clean GaN(10-10), surface Ga atom (bonded to 4 N; 0.8 Å below the surface's top heavy atom; one of 6 alike) / r²SCAN on r²SCAN+rVV10 geometries / Ga Bader charge (ground state): 1.63 e / final-state partial charge on Ga from Bader analysis, including the charge of the core hole: 1.96 e
beta-Ga2O3 (C2/m), N_O–N_O complex, +2 charge state, on the oxygen site with 3 gallium neighbors between 1.84 and 1.94 Å / r2SCAN / mean Bader charge per atom for 2 Ga atoms lying 2.3 Å from the defect center: 1.84 e / mean Bader charge per atom for 2 Ga atoms lying 2.5 Å from the defect center: 1.95 e / mean Bader charge per atom for 4 O atoms lying 2.7 Å from the defect center: -1.29 e / mean Bader charge per atom for 2 Ga atoms lying 3.1 Å from the defect center: 1.91 e / mean Bader charge per atom for 2 O atoms lying 3.2 Å from the defect center: -1.28 e / mean Bader charge per atom for 2 Ga atoms lying 3.5 Å from the defect center: 1.95 e